Simulation summary

Q: What does DD-r²SCANH give for Pb5Ge3O8 [I4mm, no. 107]?
A: The onset of strong absorption (10 per μm) is 3.295 eV, the reflectance at 589 nm is 20.09 %, the refractive index at 589 nm is 2.625, the extinction coefficient at 589 nm is 0.002, the refractive index at 193 nm is 2.083 and the extinction coefficient at 193 nm is 1.729.

Task: estimate the HSE06 hybrid DFT result for Cd2BiSbO6 [R-3, no. 148] (in the Zn2BiSbO6 lattice).
Answer: onset of strong absorption (10 per μm) 4.206 eV, reflectance at 589 nm 13.22 %, refractive index at 589 nm 2.143, extinction coefficient at 589 nm 0.000, refractive index at 193 nm 2.267 and extinction coefficient at 193 nm 1.010